Simulation summary

When tetragonal MgSc<sub>2</sub>Sn<sub>2</sub>(100) in P4/mbm, no. 127 (film thickness 7.4 Å) is calculated with r2SCAN meta-GGA, the N(E) within ~0.2 eV of E<sub>F</sub> is 0.604 states/eV per atom.
We ran PET-OMat-S (machine-learned potential) on the Ge<sub>Bi</sub> defect (6-fold site) in pilsenite (Bi<sub>4</sub>Te<sub>3</sub>) (1 of 16 replaced) and found that its substitution energy E<sub>sub</sub> is 0.16 eV.
We ran EAM (force field) on orthorhombic Ag<sub>2</sub>CuAl<sub>4</sub> in Imm2, no. 44 and found that its compression modulus is 110 GPa.
We ran GGA-PBEsol on orthorhombic Nb<sub>2</sub>TiVO<sub>8</sub>(100) in Imm2, no. 44 (film thickness 10.0 Å) (remark: doubtful: a label or description may not fit the structure that was computed) and found that its specific surface energy is 0.69 J/m2.
When the (001) surface of Rb2CdO2 in Pbcn (6.3 Å film) is calculated with r2SCAN meta-GGA, the specific surface energy is 0.30 J/m2.
We ran HSE06 hybrid DFT on orthorhombic MgPb<sub>2</sub>S<sub>3</sub>(100) in Immm, no. 71 (film thickness 7.9 Å) and found that its mean nearest-neighbour (NN) spacing is 2.545 Å, its height difference between the highest and lowest nuclei in the film is 6.602 Å and its minimum atomic pair distance r<sub>min</sub> is 2.370 Å.
When a (110)-oriented film of Fe<sub>4</sub>IrAl<sub>5</sub> (thickness of about 8 Å, with substitution of the outermost Al by In) is calculated with GGA-PBEsol, the total magnetic moment per atom is 0.75 Bohr magnetons per atom.
We ran DFT-LDA on the (101) surface of TlInF3 in I4/mmm (12.7 Å film) (remark: doubtful) and found that its E<sub>vac</sub> − E<sub>F</sub> is 4.55 eV.
When a neutral Pd vacancy in PdSbF6 in Fm-3m (32-atom cell, from the pure elements) is calculated with PET-MAD-S 1.6 (machine-learned potential), the formation energy is -0.56 eV.
We ran r2SCAN meta-GGA on the V<sub>S</sub><sup>0</sup> defect (site 2 of 2) in tetragonal TiS<sub>2</sub> in I4/m, no. 87 (36-atom supercell, S-rich conditions) and found that its formation energy is 2.03 eV.
We ran r²SCAN+rVV10 on monoclinic MoO<sub>2</sub>Cl<sub>2</sub> in Cc, no. 9 and found that its avg. interlayer spacing is 6.887 Å.
When Ag4In in I4/m is calculated with optB88-vdW, the N(E) within ~0.4 eV of E<sub>F</sub> is 0.275 states/eV per atom.
We ran GGA-PBEsol on a vanadium substitutional on tantalum (next to 7 Mo and 7 Ta) in rhombohedral Ta<sub>3</sub>Mo<sub>2</sub> in R-3m, no. 166 (1 of 21 replaced) and found that its substitution energy E<sub>sub</sub> is 0.24 eV.
We ran GGA-PBEsol on rhombohedral Rb<sub>4</sub>PtAs<sub>2</sub>(11-20) in R-3m, no. 166 (film thickness 5.8 Å) and found that its N(E) within ~0.2 eV of E<sub>F</sub> is 1.082 states/eV per atom.
When orthorhombic CdHg<sub>2</sub>STe<sub>2</sub>(100) in Imm2, no. 44 (film thickness 4.5 Å) is calculated with r2SCAN meta-GGA, the calculated band gap E<sub>g</sub> is 1.18 eV.
When the V<sub>Cu</sub><sup>0</sup> defect (site 1 of 3) in tetragonal Sr<sub>2</sub>Cu<sub>4</sub>GaSn<sub>3</sub> in P-4m2, no. 115 (cell size N<sub>atoms</sub> = 30) is calculated with r²SCAN+SOC, the N(E) within ~0.4 eV of E<sub>F</sub> is 0.428 states/eV per atom.